Within r²SCAN+rVV10//rev-vdW-DF2, the reaction HI* → H* + I* on Al/Cu-terminated η2-CuAl(001) (axes b < c < a) (remark: not checked against measurements) is found to have a ΔE_rxn (species adsorbed separately) of -1.77 eV.
Within DFT-r2SCAN, a Zn atom (bonded to 5 O; 3.82 Å from the defect) at interstitial H (charge -1; as a hydroxyl; nearest metals In at 2.4 Å, In at 2.5 Å, In at 2.6 Å, Zn at 2.6 Å and In at 2.9 Å) in amorphous In-Zn oxide (In:Zn = 2:1) (remark: not checked against measurements; a learned potential made the glass; the structure isn't a minimum in HSE06; it may ionize in a larger cell; metals trap two of the electrons, and in HSE06 such forms are almost never as stable as charge +1; includes a lasting rearrangement of the glass; without the cell's charged background, about 0.2 eV higher per unit of positive charge; with the core hole its sign may differ) is found to have a Zn 1s binding energy shift without final-state effects, relative to the Zn average in the defect-free film of -0.08 eV and a Zn 1s binding energy shift in the initial-state approximation, relative to the same atom without the defect of -0.08 eV.
the reaction SiH2I2* → SiH2I* + I* on Si-terminated TaSi2(10-12) precovered with 9.2 Cl per nm² (1.53 nm² cell) was studied in optB88-vdW//rev-vdW-DF2 (remark: the same calculation in rev-vdW-DF2 missed its lab check on clean surfaces' barriers; the layer has a lower arrangement that the search missed; the barrier may be too high, as the path starts above the reactants' lowest state; the surface itself rearranges; counts from the reactant's rearranged layer; the top may be too high, as its layer is in a higher form than the reactant's; may include a further rebuilding of the surface; the layer is metastable; DFT didn't follow the whole path; it binds differently on the clean surface), where its ΔEa,app (covered − clean), with gas-phase reference states equals 2.90 eV.
Within DFT-r2SCAN, interstitial H near the interface of Si3N4 on the polar faces of GaN (2.5 Å into the GaN from interface 2, the N face, (000-1), of GaN against Si3N4, bonded to 1 N at charge +1, bonded to 2 Ga at charge -1) (remark: one site in one model; one charge is only metastable; the H stays a proton, with its electrons on the stack's own atoms; the same calculation in HSE06 missed its lab check) is found to have a +1/0 CTL relative to the GaN VBM of 2.75 eV.
Within r²SCAN-D4/SMD//B3LYP-D4, the aqueous cleavage of the Si-N bond of Si(NH2)2-NH in the ring Si(NH2)2NH(SiH2NH) (a cluster model of silicon nitride) by water (helped by H3PO4) (3 further explicit waters, etchant at 1 mol/L, associative path) (remark: this method missed its lab check) is found to have a Gibbs free energy of the reactant complex relative to the separated reactants at 25 °C of -9.8 kJ/mol, a Gibbs free energy of the first transition state (Si-O bond formation) relative to the separated reactants at 25 °C of 1.8 kJ/mol, a G(first intermediate, adduct) − G(separated reactants) at 25 °C of -10.2 kJ/mol, a relative Gibbs energy of the adduct INT2 (25 °C, separated reactants as zero) of -43.1 kJ/mol, a G_rel of the 3rd TS (H transfer, T = 25 °C, zero at separated reactants) of -43.0 kJ/mol and a free energy of adduct intermediate IM3 with respect to the isolated reactants at 25 °C of -66.8 kJ/mol.
Within DFT-HSE06, P at an interstitial site in cristobalite-like germanium(IV) selenide [I-42d, tetragonal] (remark: a lower state may be missing; the guest may have taken a host atom's site; the host's gap may be too narrow; this method missed its lab check) is found to have a (+/-) defect level above the top of the valence band of 1.10 eV and a (+/-) defect level below the bottom of the conduction band of 1.35 eV.
Within DD-PBE0 on HSE06 geometries, a Mg-vacancy complex in cubic diamond (carbon) (charge state -2, total spin 1, approximate point group D3d) (remark: such values missed their lab check; not corrected for spin contamination) is found to have an electron spin dipole-dipole part of the fine-structure parameter D of 915 MHz and a magnitude of the spin-spin contribution to the fine-structure parameter E of 0.00 MHz.
Within PBEsol on rescaled r²SCAN geometries, an added carbon atom in amorphous Al₆₀Ti₄₀ (in one cell, at the most stable site, with nearby atoms Al 2.04, Ti 2.06, Ti 2.06, Al 2.08, Ti 2.19, Ti 2.23 Å away, without zero-point energy) (remark: not checked against measurements; a learned potential made the glass) is found to have a per-atom solution energy at the ground-state site, relative to diamond of -1.23 eV.
Co_i in amorphous Al₂SiO₅ (+2 charge state, Fermi level at the middle of the gap, averaged over supercells using the most stable site in each) was studied in DFT-r2SCAN (remark: not checked against measurements; a learned potential made the glass), where its insertion energy relative to bulk Co equals 1.57 eV and its solution energy (atomic Co reference) equals -3.06 eV.
A vacancy on the O sublattice of rutile germanium(IV) oxide [P4₂/mnm, tetragonal] (neutral, defect concentration 1 × 10²⁰ cm⁻³) was studied in HSE06 (partly with r²SCAN force constants) + T-matrix and Boltzmann transport (remark: the same calculation in r2SCAN missed its lab check; a lower structure may have been missed; this charge state may not be the stable one), where its κL (⊥ c, 300 K) equals 30.4 W m⁻¹ K⁻¹ and its c-axis lattice thermal conductivity κL at 300 K equals 50.5 W m⁻¹ K⁻¹.
Within DFT-HSE06, an O vacancy with added H and F near the interface of GeO2 on Ge(001) (0.4 Å into the amorphous GeO2 from interface 1) (remark: one site in one model) is found to have a net spin magnetic moment in charge state +2 of 0.00 Bohr magnetons.
Within RPBE, regular Al–O bond near the interface between amorphous SiO₂ and amorphous Al₂O₃ on top of it (0.6 Å into the amorphous Al2O3 from interface 1, total charge 0, reaction: among the atoms of Al-O + HF, a step that breaks Al-O, Al-O, Al-F and O-H and forms Al-F, Al-F, O-H and O-H) (remark: one path at one site in one model; a more direct path may be much lower; not checked against measurements) is found to have an ETS − EIS of 2.54 eV and a reverse reaction barrier of 2.44 eV.
the Ga(OH)₂(H₂O)-AsH₂ + H₂O₂ reaction in water (Ga–As bond oxidation, cluster model of GaAs) (6 additional explicit water molecules, 1 M etchant, stepwise oxidation) was studied in PBE0-D3(BJ)/SMD//B3LYP-D4 (remark: this method missed its lab check; includes the metal's uptake of water; the metal may hold too few waters), where its Gibbs free energy of the reactant complex relative to the separated reactants at 25 °C equals -18.7 kJ/mol, its Gibbs energy of the first transition state relative to the separated reactants (Ga-O forms, Ga-O breaks and 2 H transfers, 25 °C) equals 32.1 kJ/mol, its relative free energy of the pre-cleavage intermediate carrying a new non-aqua ligand on the metal (25 °C, sum of isolated reactants set to zero) equals -12.6 kJ/mol, its TS2 free energy at 25 °C referenced to infinitely separated reactants (As-O bond making, Ga-As and O-O bond breaking, H transfer) equals 80.4 kJ/mol and its ΔG(separated reactants → product complex) at 25 °C equals -313.8 kJ/mol.
The reaction Si2H6(g) → SiH3* + SiH3* (dissociative adsorption; SiH3 goes to the In adatom and SiH3 to the In rest atom) at an adatom and the nearest rest atom (bare In and bare In) on clean InN(0001)-2×2 with In adatoms (1.30 nm² cell) was studied in transition-state theory on HSE06-D3(BJ)//r²SCAN+rVV10 (remark: r2SCAN+rVV10 missed its lab check on barriers; a lower path may exist; its electronic state is in doubt), where its lg(r/s⁻¹) per free surface site, gas → TS, 1 Torr, 400 °C equals 0.3, its lg(r/s⁻¹) per free surface site, gas → TS, 1 Torr, 550 °C equals 0.8 and its lg(r/s⁻¹) per free surface site, gas → TS, 1 Torr, 700 °C equals 1.1.
Within PBEsol on r²SCAN geometries, vacancy-mediated Cu diffusion in niobium disilicide [P6₂22, hexagonal] (Nb-site species + V_Nb pair, chemical-potential range cut off by elemental precipitation or spontaneous vacancies, stability against other compounds not imposed) (remark: the same calculation in r2SCAN missed its lab check; an upper bound; diffusion in real samples may be far faster) is found to have an Ea for diffusion, equilibrium cv, Nb-rich of 8.25 eV and an Ea for diffusion, equilibrium cv, Si-rich of 6.28 eV.
An O monovacancy next to substitutional C on the O site in monoclinic gallium sesquioxide (at O sites with 4 Ga neighbors (average 2.01 Å) and 3 Ga neighbors (average 1.87 Å), spin moment 1 μB in the -1 charge state and 0 μB in the -2 charge state, with the -1 charge state in a metastable structure) was studied in DD-r²SCAN (remark: one charge is never the lowest (negative U)), where its ΔQ in the one-dimensional configuration coordinate diagram (-1/-2) equals 2.43 amu^½ Å and its maximum displacement of any atom between the q = -1 and q = -2 geometries equals 0.17 Å.
P21/c ZrO₂ with 3.12% of the cations replaced by Zn and 3.12% by Mo (σ = 0, single SQS configuration, Zr₃₀ZnMoO₆₄) was studied in HSE06 on r²SCAN+rVV10 geometries (remark: not checked against measurements), where its computed bandgap energy (counting any defect levels) equals 3.02 eV.
the second intermediate in the aqueous cleavage of the Si-N bond of SiF3-NHSi(OH)3 (a cluster model of silicon nitride) by acid hydrolysis with H3O⁺ (3 further explicit waters, etchant at 1 mol/L, associative path; at this point: adduct) was studied in ωB97M-V/SMD//B3LYP-D4, where its Si-N Wiberg bond order (bond to the leaving group) equals 0.76, its intrinsic atomic orbital partial charge on the central silicon atom equals 1.97 e, its IAO partial charge of the leaving nitrogen atom equals -1.22 e and its Wiberg bond index of the newly formed Si–O bond equals 0.65.
The band of the Si-H stretch of SiH bonded to three Si (one mode per cell) at the reacting site after the step AsH3(g) → AsH2* + H* (at an adatom and the nearest rest atom (bare Si and bare Si)) on clean Si(111)-2×2 with adatoms (in-plane cell area of 1.5 nm²) was studied in rev-vdW-DF2 (remark: the product may have lower forms), where its average length of the bonds undergoing the stretching vibration equals 1.507 Å.
Within rev-vdW-DF2, one Nb atom adsorbed on θ-TaN(0001) with NH occupying every site of the next N layer (remark: an idealized termination) is found to have a d_min(adatom–H) at the saddle point of the lowest-energy hopping path of 1.84 Å, a saddle-point height over the outermost atom of the clean surface, lowest-energy hopping path of 0.25 Å, a net atomic charge from Bader analysis at the saddle of the easiest hop of 1.84 e and a magnitude of the Hirshfeld atomic spin population N↑ − N↓ of the adatom at the easiest hop's saddle point of 0.00 Bohr magnetons.
the reaction 6 AlH3(N(CH3)3)(g) + PtF6(g) → Pt(s) + 6 AlF(g) + 6 N(CH3)3(g) + 9 H2(g) was studied in rev-vdW-DF2 (remark: this method missed its lab check, putting depositions too far uphill), where its ΔE_rxn (electronic) equals -8.14 eV, its ΔG_rxn (200 °C, each gas at 1 bar) equals -17.64 eV, its ΔG_rxn (300 °C, each gas at 1 bar) equals -19.48 eV and its ΔG_rxn (400 °C, each gas at 1 bar) equals -21.32 eV.
Substitutional Ta on the W site next to substitutional Cl on the S site in tungstenite (tungsten(IV) sulfide) [P6₃/mmc, hexagonal] (2H polytype, experimental lattice constants, charge state 0) was studied in DFT-r2SCAN, where its W Bader charge averaged over 2 atoms located 4.1 Å from the center of the defect equals 1.33 e.
A Ga atom (bonded to 5 O; to 4 O without the defect; 2.37 Å from the defect) at interstitial H (charge -1; as a hydroxyl; nearest metals Zn at 2.4 Å, Ga at 2.4 Å, Zn at 2.4 Å, Zn at 2.6 Å and Ga at 3.2 Å) in a-GaZnO (Ga:Zn = 1:1) was studied in LAK on r²SCAN geometries (remark: such values missed their lab check; a learned potential made the glass; metals trap two of the electrons; includes a lasting rearrangement of the glass), where its C_Q(⁷¹Ga) equals -25.7 MHz.
interstitial O near the interface of amorphous Al2O3 on amorphous In3GaZn2O8 (2.2 Å into the amorphous Al2O3 from interface 1, bonded to 1 Al + 1 In + 1 O at charge +2, bonded to 2 Al + 1 In at charge -2, Fermi level at the VBM of amorphous In3GaZn2O8, against O2 molecules) was studied in HISS (remark: one site in one model; not converged with the cell's size; not checked against measurements), where its formation energy of the defect with charge q = -1 equals 3.72 eV.